Calculated properties

YNi2P2 (space group I4/mmm, #139) was studied in PBEsol, where its DOS within ~0.2 eV of E_F equals 0.298 states/eV per atom. The (110) facet of iridium(IV) oxide (space group Pa-3, #205) (slab thickness = 5.2 Å) was studied in vdW-DF2 (remark: doubtful: the cells may differ in a second way, such as a distortion that only some of them made, so their differences needn't come from the stated change), where its DOS within ~0.2 eV of E_F equals 0.384 states/eV per atom. Within PBE+D3(BJ), a freestanding sheet of ordered HfS0.5Se0.5Te (space group Pm, #6) (number of layers: 1) is found to have a DOS within ~0.2 eV of E_F of 0.185 states/eV per atom. The (100) facet of nickel diantimonide (space group Pnnm, #58) (slab thickness = 13.1 Å) was studied in LDA, where its DOS within ~0.2 eV of E_F equals 0.418 states/eV per atom. Within PBE, a (100) surface slab of Al2Cu (ca. 9 Å thick) is found to have a DOS within ~0.2 eV of E_F of 0.380 states/eV per atom. Within PBE, the (110) facet of α-elemental tin (H-terminated 18.8 Å slab) (remark: doubtful) is found to have a DOS within ~0.2 eV of E_F of 0.022 states/eV per atom. Within PBEsol, the (10-10) facet of dhcp aluminium (space group P6_3/mmc, #194) (slab thickness = 9.9 Å) is found to have a DOS within ~0.2 eV of E_F of 0.436 states/eV per atom. Within MS2, TiPdSi2 (space group P2_1/m, #11) is found to have a DOS within ~0.2 eV of E_F of 0.301 states/eV per atom. Within PBE, the (11-20) facet of ordered Zr0.5Ti0.5N (space group P-6m2, #187) (slab thickness = 6.1 Å) is found to have a DOS within ~0.2 eV of E_F of 0.566 states/eV per atom. Within LDA, BiVP2Br2 (space group Pm, #6) (remark: doubtful) is found to have a DOS within ~0.2 eV of E_F of 0.354 states/eV per atom. The (001) facet of MgPb (space group Pmma, #51) (slab thickness = 10.7 Å) was studied in PBE, where its DOS within ~0.2 eV of E_F equals 0.397 states/eV per atom. The (100) facet of LaRh2InSb (space group I4mm, #107) (slab thickness = 4.4 Å) was studied in PBEsol, where its DOS within ~0.2 eV of E_F equals 0.547 states/eV per atom. The (110) facet of PdNiSi2 (space group P2_1/m, #11) (slab thickness = 8.6 Å) was studied in PBEsol, where its DOS within ~0.2 eV of E_F equals 0.330 states/eV per atom. Within PBEsol, ordered Ta0.5Nb0.5As0.5P0.5 (space group Imm2, #44) is found to have a DOS within ~0.2 eV of E_F of 0.144 states/eV per atom. A (10-10) surface slab of TiMoN2 (ca. 7 Å thick) was studied in PW91, where its DOS within ~0.2 eV of E_F equals 0.584 states/eV per atom. Within r2SCAN+SOC, a (010) surface slab of ordered WGe0.5Si1.5 (approximately 12 Å in thickness, {110}-oriented with respect to the parent tetragonal axes) is found to have a DOS within ~0.2 eV of E_F of 0.495 states/eV per atom. The (010) surface of WPSb (space group Cmc21) (18.1 Å film) was studied in r2SCAN+rVV10 (remark: doubtful), where its DOS within ~0.2 eV of E_F equals 0.264 states/eV per atom. 2H-tantalum disulphide (space group P6_3/mmc, #194) was studied in LDA, where its DOS within ~0.2 eV of E_F equals 0.755 states/eV per atom. Within WC, the (100) facet of LaMnRuSi2 (space group I-4m2, #119) (slab thickness = 6.1 Å) is found to have a DOS within ~0.2 eV of E_F of 0.615 states/eV per atom, a DOS spin polarization near E_F of 2.32 % and a maximum local spin moment of 3.212 Bohr magnetons. The (010) facet of ordered PtGe0.5Si0.5 (space group P2_1/m, #11) (slab thickness = 7.3 Å) was studied in PBEsol, where its DOS within ~0.2 eV of E_F equals 0.403 states/eV per atom. The (010) facet of CoNiSi2 (space group Pmc2_1, #26) (slab thickness = 17.5 Å) was studied in PBE, where its DOS within ~0.2 eV of E_F equals 0.436 states/eV per atom. Within PBEsol, the (010) facet of W2MoGe3Si3 (space group Cm, #8) (slab thickness = 9.3 Å) is found to have a DOS within ~0.2 eV of E_F of 0.594 states/eV per atom. Within PBEsol, palladium is found to have a DOS within ~0.2 eV of E_F of 2.126 states/eV per atom and a mean magnitude of the group velocity on the Fermi surface of 3.001 10⁵ m/s. Within WC, the (0001) facet of CoIr2 (space group P-3m1, #164) (slab thickness = 19.1 Å) is found to have a DOS within ~0.2 eV of E_F of 1.259 states/eV per atom, a DOS spin polarization near E_F of -12.63 % and a maximum local spin moment of 1.512 Bohr magnetons.